DFT results

Q: What does DFT-HSE06 give for vacancy (CN = 4 site) neighboring Sc and Al in HfO2 (polar phase, Δμ(O) = −2 eV)?
A: The first-electron thermal trap depth below the CBM is 1.52 eV, the lattice relaxation energy for the first electron is 1.25 eV, the effective electron correlation energy U is 0.334 eV and the Eb is 1.80 eV.